When VMn$_2$Pd$_6$ (Fmmm) is calculated with r²SCAN + spin-orbit coupling, the magnetocrystalline anisotropy coefficient is 0.027 MJ/m³ and the magnetic anisotropy energy (MAE) is 0.0074 meV per magnetic atom.

When a defect pair of P at a substitutional site and P at a substitutional site in diamond (C) is calculated with HSE06, the total magnetic moment in charge state +2 is 0 Bohr magnetons.

When CuIn$_3$P$_2$Te$_2$ (P-4m2) is calculated with r²SCAN+rVV10, the rms atomic displacement of copper per Cartesian direction at 298 K is 0.135 Å, the rms atomic displacement of indium per Cartesian direction at 298 K is 0.111 Å, the rms atomic displacement of phosphorus per Cartesian direction at 298 K is 0.104 Å and the rms atomic displacement of tellurium per Cartesian direction at 298 K is 0.109 Å.

When a S-on-Hg antisite in β-HgS is calculated with HSE06 (remark: further charges may be stable), the (2+/+) double donor level above the valence band is 0.22 eV, the (2+/+) double donor level below the conduction band is 0.18 eV, the (+/0) donor level above the valence band is 0.39 eV and the (+/0) donor level below the conduction band is 0.00 eV.

We ran r²SCAN with HSE06 band edges on Nb2AlC on InGaP2(001) (remark: this method failed its lab check) and found that its E$_c$ − E$_F$ at the interface is 0.47 eV.

When NiPt6Cu5 (P2/m) is calculated with r²SCAN + spin-orbit coupling, the orbital magnetic moment of nickel with spins along the b axis is -0.003 Bohr magnetons and the m$_L$(Ni) with the spin axis along [1 0 0.15] is 0.057 Bohr magnetons.

We ran r2SCAN on Cs$_2$IrH$_4$F$_{10}$ (P2$_1$/c) and found that its magnitude of the Ir quadrupole coupling constant is 800 MHz and its highest nuclear quadrupole resonance frequency of iridium is 405 MHz.

We ran r2SCAN on SrGaH$_5$ (Pnma) (at 300 K) and found that its lattice thermal conductivity κ$_L$ is 2.2 W m-1 K-1, its lattice contribution to thermal conductivity in the isotopically pure limit is 2.2 W m-1 K-1, its polycrystalline lattice thermal conductivity (100 nm grain size) is 1.9 W m-1 K-1, its phonon thermal diffusivity D$_{ph}$ is 1.3 mm²/s and its anharmonic phonon linewidth as a percentage of phonon frequency (weighted by heat capacity) is 3.2.